DFT results

α-cristobalite SiO2(101) surface with a single-silanol density of 4.9 nm⁻², reaction O-ZnMe* + O3 → O-Zn(OOOMe)* (oxidant's insertion; following O-H* + ZnMe2 → O-ZnMe* + CH4; the grafted Zn is bonded to one O of the surface), 1.63 nm² supercell; r2SCAN+rVV10; zero-point correction to the transition-state energy (relative to the separated reactants): 0.00 eV; zero-point correction to the reaction energy (from the separated reactants to the product): 0.17 eV